harmonic transition-state theory on rev-vdW-DF2 run on reaction Rh(cod)(Cp)* → Rh(cyclo[CH2CH2CHCHCH2CHCHCH])(Cp)* + H* on Rh(211) precovered with 7.3 CO per nm², 1.78 nm² cell, cod: 1,5-cyclooctadiene (remark: this method missed its lab check on clean surfaces' barriers; the barrier may be far too high, as the path may not begin at the reactant's lowest pose; may be too fast, as any rise to the separated fragments isn't counted) finished: log10 of the reaction probability per collision from the gas (300 °C, if the layer doesn't block it) = 0.0
rev-vdW-DF2 run on aminated m-HfO2(001) (bridging NH2: 3.8 nm⁻², bridging OH: 3.8 nm⁻²), band of the antisymmetric Hf-O stretch of OH bonded to two Hf (mixed with the antisymmetric Hf-N stretch of NH bonded to three Hf; one mode per cell) at the reacting site after the step N-H* + HfCl4 → N-HfCl3* + HCl, 1.1 nm² cell (remark: such values missed their lab check in r2SCAN+rVV10; the product may have lower forms; less sure, as it couples to atoms that were held) finished: harmonic wavenumber = 593 cm-1
r²SCAN+rVV10 run on AlN(10-10) with 1 ML OH atop surface Al and 1 ML H atop surface N (one per site), band of the antisymmetric C-H stretch of CH3 bonded to N (the higher in wavenumber of 2 such; 5 modes per cell) at the reacting site after the step O-H* + Hf(NMe2)4 → O-Hf(NMe2)3* + HNMe2, 0.9 nm² cell (remark: not checked against measurements; noisy force constants; the product may have lower forms) finished: infrared intensity (per cell, field normal to the surface) = 22 km/mol
HISS run on •As≡Ga2Al dangling bond with an added H, near the Al2O3/GaAs(001) interface with As termination, 1.0 Å into the GaAs from interface 2, the lower As-terminated (001) face of GaAs against Al2O3 (remark: one site in one model; one charge is only metastable; a lower structure may be missing; a nearby site is lower; a lower state of another sort isn't counted; the same calculation in HSE06 missed its lab check) finished: transition level above valence band of GaAs (+1/0) = -0.24 eV
r²SCAN-D4/SMD//B3LYP-D4 run on cleavage of the Si–Si bond in the Si cluster model SiH2(SiH3)-SiH3 by aqueous OH⁻, 1 further explicit water, etchant at 1 mol/L, associative path (remark: this method missed its lab check; the change with temperature is unreliable; the vibrations don't confirm a saddle; with so few waters the barrier may be far off) finished: log10 of the Eyring rate per bond in s⁻¹ (80 °C, 1 mol/L of etchant) = 6.9
LAK on r²SCAN geometries run on non-crystalline In-Zn oxide of metal composition In:Zn = 2:1, In atom (bonded to 5 O at 2.13 to 2.22 Å), defect-free, quenched sample 3 (remark: such values missed their lab check, which had only other elements; a learned potential made the glass; the sign means little, as η is near 1) finished: quadrupole coupling C_Q of ¹¹⁵In = -142 MHz
PBEsol ΔSCF on r²SCAN+rVV10 geometries run on pristine TiN(100), Cl atom (bonded to Al, and to Ti of the surface; one of 2 alike) of intact adsorbed AlMeCl2, coverage 0.86 per nm² (remark: not checked against measurements) finished: core-level Cl 2p3/2 binding-energy shift (relative to Cl bonded to Al in gaseous AlMeCl2, after adding the adsorbate-free surface's work function) = -3.02 eV
r²SCAN on r²SCAN+rVV10 geometries run on SiO2 (amorphous, ordinary density, from bond switching), one Xe atom, at one cell's bottleneck, in a ring of 7 Si and 7 O atoms, centred 2.19 Å from the nearest atom of the undisturbed glass, closest contact Xe to O 2.77 Å (remark: not checked against measurements; the glass is a bond-switching model) finished: barrier to permeation (highest point of the easiest path through the glass, relative to the free gas) = 3.61 eV, barrier to diffusion (highest point of the easiest path through the glass, relative to the lowest site) = 3.61 eV
G0W0@ωB97X-D3(BJ)//ωB97X-D3(BJ) run on gaseous Ni(C2Me2)(CO)2, name: (2-butyne)dicarbonylnickel (remark: not checked against measurements) finished: binding energy of occupied level 7 (counted from the highest, with levels of like energy grouped) = 10.3 eV, binding energy of occupied level 8 (counted from the highest, with levels of like energy grouped) = 14.6 eV, binding energy of occupied level 9 (counted from the highest, with levels of like energy grouped) = 14.7 eV, binding energy of occupied level 10 (counted from the highest, with levels of like energy grouped) = 14.8 eV, binding energy of occupied level 11 (counted from the highest, with levels of like energy grouped) = 14.8 eV, binding energy of occupied level 12 (counted from the highest, with levels of like energy grouped) = 14.9 eV
CCSD(T)//ωB97X-D3(BJ) run on gaseous GeCl2(OiPr), name: dichloro(isopropoxo)germanium (remark: not checked against measurements; the ion is at best metastable) finished: adiabatic ionization energy = 7.77 eV
r²SCAN+rVV10 run on bare Ru(0001) surface, band of the symmetric C-H stretch of CH2 bonded to C and three Ru (one mode per cell) at the reacting site before the step Et* → CH2=CH2* + H* (earlier: Et is adsorbed alone), 1.0 nm² cell (remark: such values missed their lab check in r2SCAN+rVV10) finished: harmonic wavenumber = 2404 cm-1, harmonic wavenumber with D in place of H = 1744 cm-1
r²SCAN with a full core hole run on amorphous In-Ga oxide (In:Ga = 1:5), O atom (neighbours Ga at 1.87 Å (which has 5 O), Ga at 1.94 Å (5 O), In at 2.08 Å (5 O)), defect-free, quenched sample 6, 1 eV broadening, energy scale calibrated to ZnO's measured peak (remark: not checked against measurements; a learned potential made the glass) finished: peak cross-section of the O K-edge absorption (1st of 4 peaks) = 0.80 Mb, peak cross-section of the O K-edge absorption (2nd of 4 peaks) = 0.76 Mb, peak cross-section of the O K-edge absorption (3rd of 4 peaks) = 0.72 Mb, peak cross-section of the O K-edge absorption (4th of 4 peaks) = 0.71 Mb
r2SCAN run on amorphous mixed oxide of indium, gallium and zinc in the atomic proportions 2:3:1, O atom (bonded to 1 In, 1 Ga and 1 Zn; 3.45 Å from the defect) at an O vacancy (charge +2; the missing O was bonded to 2 Ga and 1 Zn; nearest metals Zn at 2.2 Å, In at 2.5 Å, Ga at 2.7 Å, Ga at 3.0 Å and Zn at 3.2 Å) (remark: such values missed their lab check; a learned potential made the glass) finished: quadrupole coupling C_Q of ¹⁷O = -2.38 MHz, field-gradient asymmetry η = 0.78
r²SCAN+rVV10 run on freestanding rutile-type SnO2 (P42/mnm) nanosheet with (110) faces and a thickness of 2 cation layers, bare (remark: not checked against measurements; the k-mesh can miss a band edge) finished: ionisation energy (mean of both faces) = 8.09 eV, electron affinity (mean of both faces) = 6.37 eV, computed band gap (counting any surface states) = 1.72 eV
LAK ΔSCF on r²SCAN geometries run on amorphous InGaZnO4, nearest metal to an H on metal at an O vacancy holding one H (charge -1; with two electrons trapped on metals) (remark: not checked against measurements; a learned potential made the glass; most sites may ionize in a larger cell; some sites include a lasting rearrangement of the glass; most sites are probably less stable than at charge +1) finished: scatter (1σ) of the core-level In 3d binding-energy shift (over 16 sites where that is In) = 0.28 eV
HSE06 on r²SCAN geometries run on non-crystalline In-Ga oxide of metal composition In:Ga = 1:1, Ga atom (bonded to 5 O; 3.58 Å from the defect) at an O vacancy (charge +2; the missing O was bonded to 1 In and 3 Ga; nearest metals Ga at 2.2 Å, Ga at 2.3 Å, Ga at 2.3 Å, In at 2.7 Å and Ga at 3.0 Å) (remark: such values missed their lab check; a learned potential made the glass) finished: quadrupole coupling C_Q of ⁷¹Ga = -14.0 MHz
HSE06 run on substitutional N on an O site near the amorphous SiO2/amorphous InGaZnO4 interface, 5.5 Å into the amorphous SiO2 from interface 1, at a site bonded to 2 Si (remark: one site in one model; not converged with the cell's size; this method missed its lab check) finished: transition level above valence band of amorphous InGaZnO4 (+2/0) = 1.36 eV, transition level below conduction band of amorphous InGaZnO4 (+2/0) = 1.27 eV, transition level above valence band of amorphous SiO2 (+2/0) = 2.10 eV, transition level below conduction band of amorphous SiO2 (+2/0) = 5.37 eV
LC-ωPBE-D3(BJ)/SMD//B3LYP-D4 run on aqueous Ge–Si oxidation reaction between H2SO5 and the Ge(OH)3–SiH3 molecular cluster model of SiGe, 3 further explicit waters, etchant at 1 mol/L, its parts already together, multistep oxidation (remark: this method missed its lab check; the change with temperature is unreliable; ωB97M-V's barriers for Ge and SiGe are far above those from measured etch rates) finished: log10 of the Eyring rate per bond in s⁻¹ (80 °C, 1 mol/L of preassociated etchant) = -0.5, log10 of the Eyring rate per bond in s⁻¹ (130 °C, 1 mol/L of preassociated etchant) = 0.1
r²SCAN molecular dynamics run on bare Si(100), with buckled dimers (p(2×2)), one impact of a neutral 25 eV Ar atom, incident at 55° from the normal, on a line that passes 0.80 Å from Si at the top and 1.31 Å from Si 1.4 Å below the top, slab at 0 K, depths below the host's highest atom, negative above it (remark: one trajectory, not a mean) finished: gain in potential energy (at 537.3 fs) = 5.67 eV
r2SCAN run on Si vacancy with added H near the interface of pseudomorphic Si0.75Ge0.25 on Si(001), 3.4 Å into the Si0.75Ge0.25 from interface 1 (remark: one site in one model; a nearby site is lower; a lower state of another sort isn't counted; not checked against measurements) finished: binding energy (positive if bound) relative to interstitial H 8.3 Å into the Si0.75Ge0.25 (Fermi level at the VBM of Si0.75Ge0.25) = 1.93 eV
r²SCAN+rVV10 on r²SCAN geometries run on amorphous Al2O3 with one added Ti atom, charge +2, Fermi level at mid-gap, mean over cells' lowest sites (remark: not checked against measurements; a learned potential made the glass) finished: solution energy (against bulk Ti) = -1.08 eV, solution energy (against a free Ti atom) = -5.96 eV
ωB97M-V//ωB97X-D3(BJ) run on gaseous B(iPr)2, name: diisopropylboron (remark: not checked against measurements) finished: adiabatic electron affinity = 0.29 eV
HSE06-D3(BJ) on r²SCAN+rVV10 geometries run on a bilayer of GaSe-type Ga2SSe (Se-Ga-Ga-S from the bottom) on GaSe midway between AbbA BccB and AbbA CaaC stacking, sites lettered from the bottom, anions in capitals, strained to a common lattice (remark: not checked against measurements) finished: electrostatic potential step (vacuum above minus below) = -215.3 mV
r²SCAN+rVV10 run on Sb2Te3 (#166), tetradymite structure, in tension along [2-1-10], other stresses relaxed (remark: past the first instability in r2SCAN+rVV10) finished: transverse strain (perpendicular to the load and to [01-10], at 7.5% tensile strain) = -3.4 %, transverse strain (perpendicular to the load and to [01-10], at 10% tensile strain) = -4.6 %, transverse strain (perpendicular to the load and to [01-10], at 12.5% tensile strain) = -6.0 %, transverse strain (perpendicular to the load and to [01-10], at 13.8% tensile strain) = -6.9 %, transverse strain (perpendicular to the load and to [01-10], at 15% tensile strain) = -7.7 %, transverse strain (perpendicular to the load and to [01-10], at 17.5% tensile strain) = -8.9 %
ωB97X-D3(BJ) run on the reactant complex of the gas-phase protolysis TiCl4 + CH3C(O)OH → Ti(CH3C(O)O)Cl3 + HCl, singlet finished: Ti-Cl distance (bond that the reaction breaks) = 2.26 Å, Ti-Cl Mayer bond order (bond that the reaction breaks) = 0.94, H-O distance (bond that the reaction breaks) = 0.99 Å, H-O Mayer bond order (bond that the reaction breaks) = 0.89, Ti-O distance (bond that the reaction forms) = 2.17 Å, Ti-O Mayer bond order (bond that the reaction forms) = 0.30
HSE06 run on α-Al2O3 (#167), H_i–F_O pair, net spin 1 μB at charge +3 and 0 μB at charge +2, in a metastable form at charge +3 (remark: the pair isn't bound at some charges; from an extrapolated curve; such barriers missed their lab check, and real ones can be far lower) finished: Marcus capture barrier (hole capture at charge +2) = 0.30 eV
HISS run on beta-Si3N4, H_i–Va_N pair, on the N site with 3 Si neighbours at a mean 1.74 Å, net spin 1 μB at charge -1 and 0 μB at charge -2, in a metastable form at charge -2 (remark: one charge is never the lowest (negative U); this method missed its lab check) finished: transition level above valence band (-1/-2) = 4.61 eV, transition level below conduction band (-1/-2) = 2.01 eV
HSE06 run on Al2O3/In0.5Ga0.5As(110), Al atom (bonded to 1 F at 1.79 Å, 3 O at 1.83 to 1.90 Å and 1 As at 2.51 Å; bonded to the added F; 1.6 Å into the amorphous Al2O3 from the interface) at an As dangling bond (backed by two Ga and one In) with added F (charge -2; 0.7 Å into the amorphous Al2O3 from the interface) in a stack (remark: one small model of the interface; the alloy is an ordered stand-in; the passivant doesn't stay bonded at the defect; the defect has rebonded away from its first site) finished: intrinsic-atomic-orbital (IAO) charge of Al (ground state) = 1.20 e
rev-vdW-DF2 run on C at a subsurface interstitial site of the Al/Ru-terminated RuAl(110) surface, 1.3 C atoms/nm², most stable site 2.15 to 4.3 Å deep finished: vibrational frequency of C in the fixed host (lowest of three modes) = 545 cm⁻¹, vibrational frequency of C in the fixed host (middle of three modes) = 554 cm⁻¹, vibrational frequency of C in the fixed host (highest of three modes) = 803 cm⁻¹
r²SCAN+rVV10//rev-vdW-DF2 run on the reaction HCN* → CH* + N* on Si/Ti-terminated Ti5Si3(0001) (remark: not checked against measurements; run without spin, with rev-vdW-DF2's change with spin added; the program warned about an electronic state; an adsorbed atom has sunk below the surface) finished: reaction energy (each species adsorbed separately) = -2.31 eV
rev-vdW-DF2 run on MoO2Cl2 adsorbed on the Si-terminated Mo3Si(110) surface precovered with 8.9 Si atoms/nm², 1.35 nm² cell (remark: an adsorbed state may be short-lived) finished: net Bader charge on the adsorbate = -2.48 e, work function change on adsorption = 0.40 eV, highest harmonic wavenumber of the adsorbate = 649 cm-1
LC-ωPBE-D3(BJ)/SMD//B3LYP-D4 with no outer waters run on the aqueous conversion of [Co(SO4)2(H2O)4]⁻ (octahedral, singlet, ligand bound by 2 sulfuryl O) to [Co(SO4)2(H2O)4]⁻ (octahedral, quintet, ligand bound by 2 sulfuryl O), ligand, in any protonation state: sulfate (remark: not checked against measurements) finished: standard Gibbs energy change at 25 °C = 38.6 kJ/mol